First-principles data

formula & symmetry & method & result \\
\hline
rhombohedral Ti$_2$NiRhSb$_2$ & No. 160 & DFT (r2SCAN) & occupation n_5s per Sb atom 1.5; E$_F$-referenced center of mass of the occupied Sb 5s partial DOS -11.10 eV; occupation n_5p per Sb atom 3.8; E$_F$-referenced center of mass of the occupied Sb 5p partial DOS -4.52 eV \\
CoRh2Al8 & Immm & DFT (r2SCAN) & occupation n_3d per Co atom 8.1; E$_F$-referenced center of mass of the occupied Co 3d partial DOS -1.81 eV; occupation n_4d per Rh atom 8.5; E$_F$-referenced center of mass of the occupied Rh 4d partial DOS -3.51 eV; occupation n_3p per Al atom 2.1; E$_F$-referenced center of mass of the occupied Al 3p partial DOS -4.47 eV \\
monoclinic La$_5$Zn$_2$Sn$_5$ & No. 12 & DFT (r2SCAN) & occupation n_5s per Sn atom 1.4; E$_F$-referenced center of mass of the occupied Sn 5s partial DOS -7.20 eV; occupation n_5p per Sn atom 3.0; E$_F$-referenced center of mass of the occupied Sn 5p partial DOS -1.86 eV \\
orthorhombic PdGe$_2$ & No. 58 & DFT (r2SCAN) & occupation n_4d per Pd atom 9.2; E$_F$-referenced center of mass of the occupied Pd 4d partial DOS -3.83 eV; occupation n_4s per Ge atom 1.5; E$_F$-referenced center of mass of the occupied Ge 4s partial DOS -8.27 eV; occupation n_4p per Ge atom 2.5; E$_F$-referenced center of mass of the occupied Ge 4p partial DOS -3.32 eV \\
VIrGa & P-62m & DFT (r2SCAN) & occupation n_3d per V atom 3.8; E$_F$-referenced center of mass of the occupied V 3d partial DOS -2.02 eV; occupation n_5d per Ir atom 7.9; E$_F$-referenced center of mass of the occupied Ir 5d partial DOS -3.56 eV; occupation n_4s per Ga atom 1.1; E$_F$-referenced center of mass of the occupied Ga 4s partial DOS -7.73 eV \\
triclinic Cu$_2$V$_3$(P$_5$TeO$_{20}$)(PO$_4$) & No. 1 & r2SCAN+U & occupation n_3d per Cu atom 9.3; normalized first moment of the occupied Cu 3d projected density of states about the VBM -2.43 eV; occupation n_3d per V atom 3.0; normalized first moment of the occupied V 3d projected density of states about the VBM -3.18 eV; occupation n_3p per P atom 1.0; normalized first moment of the occupied P 3p projected density of states about the VBM -6.73 eV \\
tetragonal Li$_2$HfTiPd$_2$In$_2$ & No. 115 & DFT (r2SCAN) & occupation n_5d per Hf atom 3.1; normalized first moment of the occupied Hf 5d projected density of states about the VBM -1.95 eV; occupation n_3d per Ti atom 2.8; normalized first moment of the occupied Ti 3d projected density of states about the VBM -1.25 eV; occupation n_4d per Pd atom 9.2; normalized first moment of the occupied Pd 4d projected density of states about the VBM -3.63 eV \\
monoclinic LiNiOF$_2$ & No. 14 & r2SCAN+U & occupation n_3d per Ni atom 8.2; normalized first moment of the occupied Ni 3d projected density of states about the VBM -2.90 eV; occupation n_2p per O atom 4.6; normalized first moment of the occupied O 2p projected density of states about the VBM -3.40 eV; occupation n_2p per F atom 5.8; normalized first moment of the occupied F 2p projected density of states about the VBM -4.24 eV \\
tetragonal Ca$_4$YAg$_5$ & No. 123 & DFT (r2SCAN) & occupation n_4d per Y atom 2.3; E$_F$-referenced center of mass of the occupied Y 4d partial DOS -1.88 eV; occupation n_4d per Ag atom 9.9; E$_F$-referenced center of mass of the occupied Ag 4d partial DOS -5.09 eV \\
monoclinic C$_3$H$_6$N$_4$O$_5$ & No. 14 & r2SCAN+rVV10 & occupation n_2p per N atom 2.5; normalized first moment of the occupied N 2p projected density of states about the VBM -5.32 eV \\
monoclinic LaPd$_9$Zn$_3$ & No. 12 & DFT (r2SCAN) & occupation n_5d per La atom 2.0; E$_F$-referenced center of mass of the occupied La 5d partial DOS -2.85 eV; occupation n_4f per La atom 0.2; E$_F$-referenced center of mass of the occupied La 4f partial DOS -2.14 eV; occupation n_4d per Pd atom 9.4; E$_F$-referenced center of mass of the occupied Pd 4d partial DOS -2.60 eV \\
triclinic C$_{12}$H$_{16}$Cl$_2$O$_3$S & No. 2 & r2SCAN+rVV10 & occupation n_3p per S atom 1.4; normalized first moment of the occupied S 3p projected density of states about the VBM -6.65 eV; occupation n_3p per Cl atom 5.1; normalized first moment of the occupied Cl 3p projected density of states about the VBM -2.02 eV \\
trigonal YMgAlGe$_2$ & No. 156 & DFT (r2SCAN) & occupation n_4p per Ge atom 3.6; E$_F$-referenced center of mass of the occupied Ge 4p partial DOS -2.69 eV \\
monoclinic Mn$_2$Cr(PO$_4$)$_3$ & No. 15 & r2SCAN+U & occupation n_3d per Mn atom 4.9; normalized first moment of the occupied Mn 3d projected density of states about the VBM -3.81 eV; occupation n_3d per Cr atom 4.0; normalized first moment of the occupied Cr 3d projected density of states about the VBM -3.32 eV; occupation n_3p per P atom 1.0; normalized first moment of the occupied P 3p projected density of states about the VBM -6.11 eV \\
monoclinic C$_{10}$H$_6$Br$_2$Cl$_2$CuI$_2$N$_2$ & No. 15 & r2SCAN+rVV10 & occupation n_3d per Cu atom 9.3; normalized first moment of the occupied Cu 3d projected density of states about the VBM -2.24 eV; occupation n_2p per C atom 2.7; normalized first moment of the occupied C 2p projected density of states about the VBM -5.22 eV; occupation n_2p per N atom 3.4; normalized first moment of the occupied N 2p projected density of states about the VBM -5.13 eV \\
hexagonal Ir$_2$Al$_5$ & No. 194 & DFT (r2SCAN) & occupation n_5d per Ir atom 8.2; E$_F$-referenced center of mass of the occupied Ir 5d partial DOS -3.83 eV; occupation n_3p per Al atom 2.1; E$_F$-referenced center of mass of the occupied Al 3p partial DOS -4.62 eV \\
tetragonal Pt$_8$Sn & No. 139 & DFT (r2SCAN) & occupation n_5d per Pt atom 9.0; E$_F$-referenced center of mass of the occupied Pt 5d partial DOS -3.33 eV; occupation n_5s per Sn atom 1.3; E$_F$-referenced center of mass of the occupied Sn 5s partial DOS -9.07 eV; occupation n_5p per Sn atom 2.6; E$_F$-referenced center of mass of the occupied Sn 5p partial DOS -5.33 eV \\
K2U3O8(TeO3)2 & P-1 & DFT (r2SCAN) & occupation n_3p per K atom 6.0; normalized first moment of the occupied K 3p projected density of states about the VBM -11.37 eV; occupation n_6d per U atom 1.7; normalized first moment of the occupied U 6d projected density of states about the VBM -3.38 eV; occupation n_5f per U atom 2.5; normalized first moment of the occupied U 5f projected density of states about the VBM -1.88 eV \\
trigonal CsCrGe$_2$Cl$_8$ & No. 147 & r2SCAN+U+rVV10 & occupation n_5p per Cs atom 6.0; normalized first moment of the occupied Cs 5p projected density of states about the VBM -6.60 eV; occupation n_3d per Cr atom 4.5; normalized first moment of the occupied Cr 3d projected density of states about the VBM -2.64 eV; occupation n_4s per Ge atom 1.9; normalized first moment of the occupied Ge 4s projected density of states about the VBM -5.52 eV \\
Ba2Au2SnP & P-6m2 & DFT (r2SCAN) & occupation n_5p per Ba atom 6.0; E$_F$-referenced center of mass of the occupied Ba 5p partial DOS -13.56 eV; occupation n_5d per Au atom 9.7; E$_F$-referenced center of mass of the occupied Au 5d partial DOS -4.57 eV; occupation n_5s per Sn atom 1.7; E$_F$-referenced center of mass of the occupied Sn 5s partial DOS -7.02 eV \\
cubic Y$_4$RuIn & No. 216 & DFT (r2SCAN) & occupation n_5p per In atom 2.4; E$_F$-referenced center of mass of the occupied In 5p partial DOS -2.00 eV \\
cubic GdMg$_3$ & No. 225 & DFT (r2SCAN) & occupation n_5d per Gd atom 3.3; E$_F$-referenced center of mass of the occupied Gd 5d partial DOS -1.47 eV; occupation n_4f per Gd atom 7.0; E$_F$-referenced center of mass of the occupied Gd 4f partial DOS -5.82 eV \\
tetragonal Cr$_2$FeIr$_9$ & No. 123 & DFT (r2SCAN) & occupation n_3d per Cr atom 5.0; E$_F$-referenced center of mass of the occupied Cr 3d partial DOS -2.55 eV; occupation n_3d per Fe atom 6.5; E$_F$-referenced center of mass of the occupied Fe 3d partial DOS -3.76 eV; occupation n_5d per Ir atom 7.9; E$_F$-referenced center of mass of the occupied Ir 5d partial DOS -3.70 eV \\
tetragonal SmTiGe & No. 129 & DFT (r2SCAN) & occupation n_4p per Ge atom 3.2; E$_F$-referenced center of mass of the occupied Ge 4p partial DOS -2.18 eV \\
monoclinic BiGeTe$_3$ & No. 11 & r2SCAN+rVV10 & occupation n_6s per Bi atom 2.0; E$_F$-referenced center of mass of the occupied Bi 6s partial DOS -10.75 eV; occupation n_6p per Bi atom 2.7; occupation n_4s per Ge atom 1.7; E$_F$-referenced center of mass of the occupied Ge 4s partial DOS -7.79 eV; occupation n_4p per Ge atom 2.3 \\
Cs3Pa3US8 & R-3m & r2SCAN+rVV10 & occupation n_5f per U atom 3.0; E$_F$-referenced center of mass of the occupied U 5f partial DOS -0.79 eV; occupation n_3p per S atom 4.6; E$_F$-referenced center of mass of the occupied S 3p partial DOS -3.95 eV \\
monoclinic GeBr$_4$ & No. 14 & r2SCAN+rVV10 & occupation n_4s per Ge atom 1.2; normalized first moment of the occupied Ge 4s projected density of states about the VBM -9.28 eV; occupation n_4p per Ge atom 2.1; occupation n_4p per Br atom 5.2; normalized first moment of the occupied Br 4p projected density of states about the VBM -1.33 eV \\
orthorhombic ordered FeTe$_{0.25}$Se$_{0.75}$ & No. 38 & r2SCAN+rVV10 & occupation n_3d per Fe atom 6.6; normalized first moment of the occupied Fe 3d projected density of states about the VBM -3.13 eV; occupation n_5s per Te atom 1.9; normalized first moment of the occupied Te 5s projected density of states about the VBM -11.73 eV; occupation n_5p per Te atom 4.5; normalized first moment of the occupied Te 5p projected density of states about the VBM -3.26 eV \\
hexagonal Au$_3$Bi & No. 194 & DFT (r2SCAN) & occupation n_5d per Au atom 9.7; E$_F$-referenced center of mass of the occupied Au 5d partial DOS -4.29 eV; occupation n_6s per Bi atom 2.0; E$_F$-referenced center of mass of the occupied Bi 6s partial DOS -11.02 eV; occupation n_6p per Bi atom 3.2; E$_F$-referenced center of mass of the occupied Bi 6p partial DOS -3.74 eV \\
triclinic C$_{12}$H$_{14}$Cl$_4$N$_2$O$_2$U & No. 2 & r2SCAN+rVV10 & occupation n_5f per U atom 2.7; normalized first moment of the occupied U 5f projected density of states about the VBM -1.53 eV; occupation n_2p per C atom 2.9; normalized first moment of the occupied C 2p projected density of states about the VBM -4.54 eV; occupation n_2p per O atom 4.4; normalized first moment of the occupied O 2p projected density of states about the VBM -2.43 eV \\
Ir$_3$BiBa$_2$O$_{12}$ & C2/m, monoclinic & DFT (r2SCAN) & occupation n_5p per Ba atom 5.9; E$_F$-referenced center of mass of the occupied Ba 5p partial DOS -11.76 eV; occupation n_6s per Bi atom 1.6; E$_F$-referenced center of mass of the occupied Bi 6s partial DOS -9.08 eV; occupation n_6p per Bi atom 1.2; E$_F$-referenced center of mass of the occupied Bi 6p partial DOS -4.33 eV \\
AuSiAs & C2 & DFT (r2SCAN) & occupation n_5d per Au atom 9.5; normalized first moment of the occupied Au 5d projected density of states about the VBM -5.01 eV; occupation n_3p per Si atom 2.8; normalized first moment of the occupied Si 3p projected density of states about the VBM -3.55 eV; occupation n_4s per As atom 1.7; normalized first moment of the occupied As 4s projected density of states about the VBM -11.23 eV \\